DFT results

- amorphous Al2O3 with 7.2 OH per nm², surface O atom (bonded to 3 Al; 3.0 Å below the adsorbate-free surface's top heavy atom) beside reacted HBr (split into Br (with no bond to the surface) and H (on O)), coverage 0.90 per nm²: HSE06 ΔSCF on r2SCAN+rVV10 geometries (remark: its lab check passed, but had no case like this; one small patch, and a learned potential made the glass; the surface is metastable, as it has a lower form; other products may be lower) O 1s core ionization energy (relative to the vacuum level of the surface with no adsorbate, calibrated using one experimental peak) 535.66 eV, O 1s core-level shift with respect to the substrate line -0.33 eV
- OH-terminated m-HfO<sub>2</sub>(-111) (terminal OH: 2.3 nm⁻², bridging OH: 2.3 nm⁻²), surface O atom (bonded to H and Hf, and to Hf of the adsorbate; donating an H bond to Br; 0.1 Å above the adsorbate-free surface's top heavy atom) beside reacted HfBr4 (split into Br3Hf (on Hf and O) and Br (on Hf)), coverage 0.76 per nm²: r2SCAN ΔSCF on r2SCAN+rVV10 geometries (remark: its lab check passed, but had no case like this; other products may be lower) O 1s core ionization energy (relative to the vacuum level of the surface with no adsorbate, calibrated using one experimental peak) 536.66 eV, O 1s core-level shift with respect to the substrate line 1.46 eV, initial-state term of ΔE<sub>B</sub>(O 1s) relative to the substrate line 0.84 eV, final-state relaxation term in BE(O 1s) − BE(substrate O 1s) 0.62 eV
- a-SiO<sub>2</sub> with OH coverage of 4.1 nm⁻², O atom (in C4H11OSi; bonded to C and Si; accepting an H bond from O) of the adsorbed product of the step O-H* + SiMe3(OEt) → O-SiMe2(OEt)* + CH4, coverage 0.69 per nm²: HSE06 ΔSCF on r2SCAN+rVV10 geometries (remark: its lab check passed, but had no case like this; one small patch, and a learned potential made the glass; the surface is metastable, as it has a lower form; the product may have lower forms) O 1s core ionization energy (relative to the vacuum level of the surface with no adsorbate, calibrated using one experimental peak) 537.93 eV, O 1s core-level shift with respect to the substrate line -0.24 eV
- a-InGaZnO<sub>4</sub> with OH coverage of 6.9 nm⁻², surface O atom (bonded to Ga and In, and to Zr of the adsorbate; 0.4 Å below the adsorbate-free surface's top heavy atom) beside reacted Zr(NMe2)4 (turned into C8H25N4Zr (with H from the slab, on Ga and O)), coverage 0.86 per nm²: PBEsol ΔSCF on r2SCAN+rVV10 geometries (remark: its lab check passed, but had no case like this; one small patch, and a learned potential made the glass; the surface is metastable, as it has a lower form; other products may be lower) O 1s core ionization energy (relative to the vacuum level of the surface with no adsorbate, calibrated using one experimental peak) 534.63 eV, O 1s core-level shift with respect to the substrate line -0.01 eV